compound, case, functional, remark, result
reaction AlCl* + H* → Al* + HCl* on Al-terminated θ-CuAl2(001), -, optB88-vdW//rev-vdW-DF2, this method puts whole depositions too far uphill, "energy change of the surface reaction, each species adsorbed on its own 1.32 eV"
the reaction IrCp(CO)2* + O* → Ir(cyclo[CCHCHCHCH])(CO)2* + OH* on Ir(111), -, r²SCAN+rVV10//rev-vdW-DF2, this method puts whole depositions too far uphill, "energy change of the surface reaction, each species adsorbed on its own -0.15 eV"
"Mo(110) surface reaction step MoOCl₄(s) + AlH₂(s) → MoOCl₃(s) + AlH₂Cl(s), with (s) denoting an adsorbed surface species", -, optB88-vdW//rev-vdW-DF2, this method puts whole depositions too far uphill, "energy change of the surface reaction, each species adsorbed on its own -0.87 eV"
OH-terminated amorphous Al₂O₃ (7.2 OH nm⁻²), "reaction O-H* + PCl3 → O-PCl2* + HCl, surface cell area 1.11 nm²", HSE06-D3(BJ)//r²SCAN+rVV10, not checked against measurements; one patch of a glass that a learned potential made; other bonds change too; the slab has a lower form, "reaction energy from the separated reactants to the adsorbed products -1.78 eV; reaction energy including product desorption, relative to the separated reactants -1.27 eV; byproduct desorption energy, E_des 0.51 eV"
α-cristobalite SiO₂(101) with 4.9 Q3 silanols (single Si-OH) per nm², "reaction O-HfCl3* + O → O-HfOCl2* + Cl (ligand's substitution by a radical; following O-H* + HfCl4 → O-HfCl3* + HCl; the grafted Hf is bonded to one O and one OH of the surface), 1.63 nm² supercell", RPBE//r²SCAN+rVV10, not checked against measurements, E_rxn (separated products vs. separated reactants) -0.15 eV
the reaction CH2CCHC(CH2)O* → CH2CCHCCH2* + O* on Si-terminated PtSi(011) (axes b < a < c), -, optB88-vdW//rev-vdW-DF2, not checked against measurements; the surface itself rearranges, "energy change of the surface reaction, each species adsorbed on its own 0.37 eV"
the reaction CH3NH2* → CH3* + NH2* on Cu(111), -, RPBE//rev-vdW-DF2, not checked against measurements, "energy change of the surface reaction, each species adsorbed on its own 0.94 eV"
reaction Al(C2H5)(EtCp)* → Al(C2H5)* + (EtCp)* on Al/Co-terminated CoAl(110), -, RPBE//rev-vdW-DF2, this method puts whole depositions too far uphill; the program warned about an electronic state, "energy change of the surface reaction, each species adsorbed on its own -0.31 eV"
OH/4H-SiC(0001) (one OH on every first-layer Si), "reaction O-H* + Ru(EtCp)2 → O-Ru(EtCp)* + EtCpH (Ru(EtCp)2 = bis(ethylcyclopentadienyl)ruthenium), surface cell area 0.98 nm²", ωB97M-V//r²SCAN+rVV10, not checked against measurements; on the hexagonally stacked one of this polytype's two terraces, "reaction energy including product desorption, relative to the separated reactants 1.46 eV"
the reaction Mo(NH3)(OH)* → Mo(NH2)(OH)* + H* on Mo/N-terminated β-Mo2N(001), -, r²SCAN+rVV10//rev-vdW-DF2, this method puts whole depositions too far uphill; the program warned about an electronic state, "energy change of the surface reaction, each species adsorbed on its own -1.21 eV"
clean (111) surface of platinum, "reaction HfCpCl3 → Hf(C5H5)Cl2* + Cl* (HfCpCl3 = trichloro(cyclopentadienyl)hafnium), surface cell area 1.07 nm²", RPBE//r²SCAN+rVV10, not checked against measurements; its electronic state is in doubt, reaction energy from the separated reactants to the adsorbed products 0.59 eV
amorphous TiSi2O6, "reaction Ti-O + H2O → Ti-OH + H-O of one molecule with one Ti-O bond, at one 1.75 Å bond picked for a low transition state, with the attacked Ti bonded to 4 O, and the leaving O to 2 Ti at an angle of 99° to the bond", r²SCAN on r²SCAN+rVV10 geometries, the same calculation in r2SCAN+rVV10 missed its lab check on reaction energies; a learned potential made the glass; other bonds change too; the search is unsure in glasses with a metal; the attacked bond doesn't fully break; counted from a lower form of the glass, "ΔrE relative to the infinitely separated molecule and glass, negative if exoergic -1.03 eV"
decomposition of surface-bound SiCl₃N(CH₃)₂ to surface-bound N(CH₃)₂ and SiCl₃ on silicon-terminated NiSi₂(111), -, optB88-vdW//rev-vdW-DF2, not checked against measurements, "energy change of the surface reaction, each species adsorbed on its own -0.73 eV"
Si₃H₈* → SiH₃SiHSiH₃* + H* on the Ni/Si-terminated NiSi(010) surface (lattice parameters b < a < c), -, r²SCAN+rVV10//rev-vdW-DF2, not checked against measurements; an adsorbate has partly split; the surface itself rearranges; a bond is so stretched that an adsorbate may be little more than its pieces, "energy change of the surface reaction, each species adsorbed on its own -1.17 eV"
CHCO(a) → CH(a) + CO(a) on the ruthenium (10-15) surface, -, optB88-vdW//rev-vdW-DF2, not checked against measurements, "energy change of the surface reaction, each species adsorbed on its own -0.70 eV"
reaction RhF₆* + B* → RhF₅* + BF* on the Rh(111) surface, -, rev-vdW-DF2, this method puts whole depositions too far uphill, "energy change of the surface reaction, each species adsorbed on its own -3.22 eV"
Ti(CH₃CH(CH₂)CH₃)F₃* + H* → TiF₃* + CH₃CH(CH₃)CH₃* on the Al-terminated Al₃Ti(110) surface, -, rev-vdW-DF2, this method puts whole depositions too far uphill, "energy change of the surface reaction, each species adsorbed on its own 0.01 eV"
the reaction CH3CH(CH2)NC(CH3)O* → CH3CH(CH)NC(CH3)O* + H* on Co(0001), -, RPBE//rev-vdW-DF2, not checked against measurements, "energy change of the surface reaction, each species adsorbed on its own -0.08 eV"
OH-terminated amorphous Ta₂O₅ (4.7 OH nm⁻²), "reaction O-[C4H12NSi]* + MoCl5 → O-MoCl4* + [C4H12NSi]Cl at a full inhibitor layer of bis(dimethylamino)dimethylsilane (bound by SiMe2(NMe2)2 + H* → SiC4H12N* + C2H7N; 3.1 per nm²), less one molecule per cell,, surface cell area 1.27 nm²", optB88-vdW//r²SCAN+rVV10, not checked against measurements; one patch of a glass that a learned potential made; other bonds change too; the slab has a lower form, "reaction energy from the separated reactants to the adsorbed products -0.42 eV; reaction energy including product desorption, relative to the separated reactants -0.57 eV"
CHNH(ads) → CNH(ads) + H(ads) on NiAl(110) with mixed Al/Ni termination, -, rev-vdW-DF2, not checked against measurements, "energy change of the surface reaction, each species adsorbed on its own 0.25 eV"
decomposition of surface-bound SiBr₃CH₃ to surface-bound SiBr₃ and CH₃ on silicon-terminated NbSi₂(10-12), -, optB88-vdW//rev-vdW-DF2, not checked against measurements, "energy change of the surface reaction, each species adsorbed on its own -0.72 eV"
carbon-doped oxide (SiCOH) with one CH3 per Si (amorphous Si₂₂C₂₂O₃₃H₆₆ model), "reaction Si-CH3 + H2O → Si-OH + CH4 of one molecule with one Si-CH3 bond, lowest of all such bonds tested", r²SCAN on r²SCAN+rVV10 geometries, the same calculation in r2SCAN+rVV10 missed its lab check on reaction energies; the glass is a bond-switching model, "reaction energy E_rxn (w.r.t. the isolated molecule and bare glass, by-product outgassed, negative if downhill) -1.49 eV"
surface decomposition of SiH₃Cl* to SiH₂Cl* + H* on the Si termination of CoSi₂(111), -, rev-vdW-DF2, not checked against measurements, "energy change of the surface reaction, each species adsorbed on its own -1.05 eV"
the reaction Ru(acac)(CO)* → Ru(acac)* + CO* on Al-terminated RuAl(100), acac: acetylacetonate, r²SCAN+rVV10//rev-vdW-DF2, this method puts whole depositions too far uphill, "energy change of the surface reaction, each species adsorbed on its own 1.76 eV"